First-principles data

Calculations on NF3 (nitrogen trifluoride) (space group I-43d) (element: F) with BSE on r2SCAN yield a BSE core-exciton binding energy of the first F K-edge peak of 8.7 eV and a F K-edge XLD of 0.00 Mb.